Simulation summary

cubic iridium (Fm-3m), ruthenium as a solute on the (111) face, Ru_ad bound to the close-packed B-step with a triangular microfacet, one adatom per 8.1 Å step length, non-reconstructed (332) vicinal slab, 12.5 Å terraces by DFT (PBEsol) -> magnetic moment of Ru 0.9 μB
cubic elemental silver (Fm-3m), Ru diffusion via vacancies, substituting for Ag, as a complex with a vacant Ag site by RPBE on r²SCAN geometries -> magnetic moment of Ru (in the lowest state) 1.31 μB